Calculated properties

According to rev-vdW-DF2, splitting of Rh(CH2CHCH2)2(CH2CHCH)* into co-products Rh(CH2CHCH2)2* and CH2CHCH* on the (111) face of rhodium (remark: this method puts whole depositions too far uphill) has a reaction energy for separately adsorbed reactants and products of -0.10 eV.